Q: What does r2SCAN+rVV10 give for one NO molecule on free-standing monolayer h-BN with a triangular nine-atom hole (six B and three N) whose 9 rim atoms each carry one H (in its physisorption well on the way in)?
A: The shortest distance from the molecule's N to the sheet's B is 3.31 Å, the N-O bond length in the molecule is 1.159 Å, the largest displacement of an atom of the sheet is 0.12 Å and the net spin moment is 1 μB.